| crystal | space group | case | theory | remark | result |
|---|---|---|---|---|---|
| ZrSn2SSe5 | P3m1 | - | r2SCAN+rVV10 | - | hole mass (harmonic mean over directions) 0.302 m_e |
| AlGaB2N4 | R3m | (0001) plane strained biaxially by +1% | r2SCAN | - | lattice constant a 2.896 Å; lattice constant c 28.22 Å; density 4.238 g/cm³; mean distance to the nearest neighbour 1.667 Å; shortest distance from Ga to its first shell of neighbours 1.868 Å; longest distance from Ga to its first shell of neighbours 1.933 Å |
| chalcopyrite CdSiP2 | - | uniaxial [100] strain of +1% | N12 | - | energy relative to the unstrained cell 0.490 meV/atom; uniaxial stress, positive in tension 0.860 GPa |
| PtSi2 | Fm-3m | - | HSE06 | without LO-TO splitting | highest zone-center phonon 310 cm-1 |
| Cu2Ni3La | P6/mmm | (0001) plane strained biaxially by -2.4% | r2SCAN | - | volume 14.0 Å³/atom |
| Li5AgCu4 | Cmmm | - | mBEEF | - | density of states within about 0.2 eV of the Fermi level 0.304 states/eV per atom |
| Ta2NaCsO6 | Fm-3m | - | PBEsol | - | electron effective mass 0.39 m_e |
| Cd4ZnSSe4 | Imm2 | shear strain of +1.5% between the [100] and [010] directions | r2SCAN | - | energy relative to the unstrained cell 0.196 meV/atom; shear stress 0.156 GPa |